Calculated properties

NiCuAl3, (11-20) film, about 8 Å thick / DFT-HSE06 / work function Φ: 4.3 eV
Au4Ag5In, (100) film, about 7 Å thick (on the ordered crystal's own axes), with Pt for the outermost Ag / DFT-r2SCAN (remark: doubtful) / work function Φ: 5.0 eV